Formula	Space group	System	Functional	Remark	Density of states within about 0.2 eV of the Fermi level [states/eV per atom]
V5WC3	P3m1	on the lattice of Nb5WC3	hybrid DFT (HSE06)	doubtful: this method may have relaxed the cell to another structure than the given one	0.364